Si (silicon), S_Si-C_Si complex, net spin 1 μB at charge +1 and 0 μB at charge 0 by HISS (remark: such values missed their lab check) => emission linewidth at 0 K for electron capture by the +1 charge state 0.18 eV, full width at half maximum of the emission band at 0 K for hole capture at charge 0 0.18 eV
monoclinic HfO2 (P21/c), Ti on Hf's site next to interstitial H, net spin 0 μB at charge +1 and 1 μB at charge 0, in a metastable form at charge +1 by DFT-HSE06 (remark: such values missed their lab check) => emission linewidth at 0 K for electron capture by the +1 charge state 0.58 eV
beta-silicon nitride, H_i-Ge_Si complex, net spin 1 μB at charge -2 and 0 μB at charge -3, in a metastable form at charge -2 by HISS (remark: it has rearranged away from the named sites; one charge is never the lowest (negative U); the pair isn't bound at some charges; such values missed their lab check) => full width at half maximum of the emission band at 0 K for hole capture at charge -3 0.56 eV
4H-silicon carbide, Vac_Si-C_Si complex, on the hexagonal site of Si and the quasi-cubic site of Si, net spin 0 μB at charge 0 and 1 μB at charge -1, in a metastable form at charge -1 by DFT-HSE06 (remark: the spin is unsure; may be a broken-symmetry spin state; such values missed their lab check) => emission linewidth at 0 K for electron capture by the 0 charge state 0.32 eV, full width at half maximum of the emission band at 0 K for hole capture at charge -1 0.37 eV
monoclinic zirconia, point defect C_i, net spin 0 μB at charge +4 and 1 μB at charge +3, in a metastable form at charge +4 by DD-r²SCAN (remark: one charge is never the lowest (negative U); such values missed their lab check) => emission linewidth at 0 K for electron capture by the +4 charge state 0.50 eV
AlN (aluminum nitride), point defect Cr_Al, net spin 2 μB at charge +1 and 3 μB at charge 0 by DFT-HSE06 (remark: such values missed their lab check) => full width at half maximum of the emission band at 0 K for hole capture at charge 0 0.61 eV
α-alumina (R-3c, rhombohedral), point defect Ag_i, net spin 1 μB at charge +2 and 0 μB at charge +1 by DD-r²SCAN (remark: the same atoms are lower as another defect; such values missed their lab check) => emission linewidth at 0 K for electron capture by the +2 charge state 0.82 eV, full width at half maximum of the emission band at 0 K for hole capture at charge +1 0.74 eV
alpha-quartz silica (P3221, trigonal), F_i-N_O complex, net spin 1 μB at charge +1 and 0 μB at charge 0 by HISS (remark: such values missed their lab check) => emission linewidth at 0 K for electron capture by the +1 charge state 0.79 eV